Calculated properties

Within DFT-r2SCAN, K2BF6 (Cm) (remark: doubtful) is found to have a cell length a of 9.851 Å and a c of 5.046 Å.
Within DFT-r2SCAN, a bismuth substitutional on tellurium (Bi_Te) (site 2 of 2) in ordered Ba0.5Sr0.5AgTeF (P4mm) (1 in 8) is found to have a cell length a of 4.429 Å, a c of 9.811 Å, a mean dopant–neighbour distance over the 4 closest atoms of 2.867 Å and an atomic volume change ΔΩ/Ω0 of 0.514 %.
SnTeS4 (Pmn2_1) was studied in r2SCAN+D3(BJ), where its cell length a equals 3.723 Å, its b lattice parameter equals 6.476 Å, its c equals 11.90 Å, its mass density equals 4.335 g/cm³, its mean nearest-neighbour (NN) spacing equals 2.594 Å and its average layer-to-layer distance equals 5.950 Å.
Pd2P (Cmc2_1) was studied in DFT-PBEsol, where its cell length a equals 3.232 Å, its b lattice parameter equals 16.61 Å and its c equals 6.347 Å.